Simulation summary

trigonal NbW$_3$S$_5$Te$_3$ (P3m1), N substituting for S (NS) (site 3 of 5), 1 out of 15 by rVV10 => substitutional energy 1.7 eV
orthorhombic KSrBr$_3$ (Cmcm) by SevenNet-l3i5 (machine-learned potential) => lowest optical-branch frequency at the BZ center (negative for an imaginary mode) 22.70 1/cm